Calculations on Ag5Al3F14 (P4/mnc) with r2SCAN+D4 yield a formation energy of -2.67 eV atom⁻¹.
Calculations on Zr6AcLa7N14 (R-3) with r²SCAN yield an elastic shear modulus of 101 GPa and an E of 252 GPa.